Computed values

| crystal | system | method | remark | result |
|---|---|---|---|---|
| RhCl(CO)(ads) → Rh(CO)(ads) + Cl(ads) on the Rh(100) surface | - | optB88-vdW//rev-vdW-DF2 | the same calculation in rev-vdW-DF2 missed its lab check | forward barrier Ea,fwd, referenced to the adsorbed reactant 0.19 eV |
| elementary step Ir(CH2CHCH2)(CO)* + * → Ir(CO)* + CH2CHCH2* on Ir(100) | - | RPBE//rev-vdW-DF2 | - | forward barrier Ea,fwd, referenced to the adsorbed reactant 0.31 eV |
| MoO2Br2(ads) → MoO2Br(ads) + Br(ads) on Mo(110) at a C2H5 precoverage of 3.6 nm⁻² | 1.12 nm² cell | RPBE//rev-vdW-DF2 | the layer rearranges into a higher form than its reference, and a lower one may exist; the saddle has no imaginary mode on a rigid slab | forward barrier Ea,fwd, referenced to the adsorbed reactant 0.38 eV |
| the reaction SiH3N(CH3)2* → SiH2N(CH3)2* + H* on Si-terminated NbSi2(10-12) precovered with 6.5 Br per nm² | 1.53 nm² cell | RPBE//rev-vdW-DF2 | the surface itself rearranges; the layer rearranges into a higher form than its reference, and a lower one may exist; getting through the layer probably has a higher barrier; the reactant is unbound in this method, so this means little | forward barrier Ea,fwd, referenced to the adsorbed reactant 1.69 eV |
| the reaction Hf(CH3O)(MeCp)2(NH3)* → Hf(CH3O)(MeCp)2* + NH3* on Hf/N-terminated HfN(100) | - | rev-vdW-DF2 | this method missed its lab check | forward barrier Ea,fwd, referenced to the adsorbed reactant 1.12 eV |
| CH3OH* → CH3O* + H* on acac-precovered Ru(0001) (2.5 acac/nm²) | 1.59 nm² cell, acac: acetylacetonate | rev-vdW-DF2 | this method missed its lab check on clean surfaces' barriers | forward barrier Ea,fwd, referenced to the adsorbed reactant 0.60 eV; reverse barrier referenced to the products adsorbed separately 1.06 eV |
| SiCl4* → SiCl3* + Cl* on NiSi(111) (Ni/Si-terminated) with 0.6 nm⁻² of preadsorbed 1,4-diisopropyl-1,4-diazabutadiene | 1.54 nm² cell, iPr-dad: 1,4-diisopropyl-1,4-diazabutadiene | optB88-vdW//rev-vdW-DF2 | the same calculation in rev-vdW-DF2 missed its lab check on clean surfaces' barriers; the saddle is mainly another motion than the bond's breaking | forward barrier Ea,fwd, referenced to the adsorbed reactant 0.39 eV; apparent activation barrier, referenced to the gas-phase reactant -0.27 eV |
| the reaction SiH3N(CH3)2* → SiH2N(CH3)2* + H* on Si-terminated IrSi(011) (axes b < a < c) precovered with 5.1 F per nm² | 1.57 nm² cell | optB88-vdW//rev-vdW-DF2 | the same calculation in rev-vdW-DF2 missed its lab check on clean surfaces' barriers; it may split as it lands; only an estimate, as no saddle converged | forward barrier Ea,fwd, referenced to the adsorbed reactant 0.23 eV |
| reaction AlCl3* → AlCl2* + Cl* on Al/Ir-terminated IrAl(110) precovered with 7.8 Cl per nm² | 1.02 nm² cell | RPBE//rev-vdW-DF2 | an adsorbed state may be short-lived; it may split as it lands; the layer rearranges into a higher form than its reference, and a lower one may exist; only an estimate, as no saddle converged; the reactant is unbound in this method, so this means little | forward barrier Ea,fwd, referenced to the adsorbed reactant 0.39 eV |
| CH2NH* dissociation to CH2* + NH* on Ni2Al3(10-11)-Al | - | optB88-vdW//rev-vdW-DF2 | the same calculation in rev-vdW-DF2 missed its lab check | forward barrier Ea,fwd, referenced to the adsorbed reactant 1.33 eV; apparent activation barrier, referenced to the gas-phase reactant -1.35 eV |
| the reaction SiH2Cl2* → SiHCl2* + H* on Si-terminated tetragonal WSi2(112) precovered with 14.5 F per nm² | 1.24 nm² cell | optB88-vdW//rev-vdW-DF2 | the same calculation in rev-vdW-DF2 missed its lab check on clean surfaces' barriers; the surface itself rearranges; the layer rearranges into a lower form than its reference; the layer has a lower arrangement that the search missed; counts from the reactant's rearranged layer; may include a further rebuilding of the surface | forward barrier Ea,fwd, referenced to the adsorbed reactant 1.49 eV |
| cleavage of SiH2I2* into SiH2I* + I* on a Mo3Si(110) slab terminated by Si and pre-covered by 3.7 N(CH3)2 per nm² | 1.35 nm² cell | optB88-vdW//rev-vdW-DF2 | the same calculation in rev-vdW-DF2 missed its lab check on clean surfaces' barriers; the layer rearranges into a higher form than its reference, and a lower one may exist; the search may have missed a lower arrangement of the layer | forward barrier Ea,fwd, referenced to the adsorbed reactant 0.11 eV; reverse barrier referenced to the products adsorbed separately 0.82 eV; ΔΔE_TS (covered − clean, each vs. gas phase) 0.41 eV |